Simulation summary

- tetragonal iron lithium zinc germanide Fe8Li3ZnGe4 (space group I4/mmm): MACE-MPA-0 (machine-learned potential) C11 65.84 GPa, C12 95.35 GPa, C13 47.21 GPa, C33 105.0 GPa, C44 67.78 GPa
- RhPtAl2 (space group Fm-3m): MACE-MPA-0 (machine-learned potential) (remark: doubtful: the cell is unstable against strain in DFT) C11 183.4 GPa, C12 195.2 GPa, C44 85.30 GPa
- rhombohedral nickel chloride NiCl3 (space group R-3): r2SCAN+rVV10 C11 44.11 GPa, C12 54.28 GPa, C13 8.98 GPa, C33 29.71 GPa, C44 -0.34 GPa, highest spin moment of any atom 0.941 μB
- Ag2HfTeO6 (space group R3): SevenNet-l3i5 (machine-learned potential) C11 160.9 GPa, C12 98.68 GPa, C13 43.57 GPa, C33 77.69 GPa, C44 -11.10 GPa